Calculated properties

HSE06 ΔSCF on r²SCAN+rVV10 geometries gives a surface O atom (bonded to 3 Al; 2.5 Å below the adsorbate-free surface's top heavy atom; one of 2 alike) beside intact adsorbed acetic acid on OH-terminated α-Al2O3(1-102) with terminal and bridging OH densities of 4.1 and 4.1 nm⁻², respectively (coverage 0.82 per nm²) (remark: a bond of the surface opens) an O 1s BE (vs. E_vac of the adsorbate-free surface, one-point calibration to experiment) of 534.82 eV and a XPS chemical shift of O 1s from the substrate component of -0.94 eV.
r²SCAN ΔSCF on r²SCAN+rVV10 geometries predicts that a surface O atom (bonded to 2 Hf, and to Zr of the adsorbate; 0.7 Å below the adsorbate-free surface's top heavy atom) beside the adsorbed product of the step O-H* + O-Zr(NMe2)3* → (O)2Zr(NMe2)2* + HNMe2 (earlier: Zr(NMe2)4 binds at O-H and loses NMe2 as HNMe2) on hydroxylated monoclinic HfO2(-111) surface (2.3 terminal OH/nm², 2.3 bridging OH/nm²) (coverage 0.76 per nm²) (remark: its lab check passed, but had no case like this; the product may have lower forms) has an O 1s BE (vs. E_vac of the adsorbate-free surface, one-point calibration to experiment) of 534.73 eV, a XPS chemical shift of O 1s from the substrate component of -0.48 eV, an initial-state O 1s chemical shift referenced to the substrate signal of -0.54 eV and a final-state relaxation term in BE(O 1s) − BE(substrate O 1s) of 0.06 eV.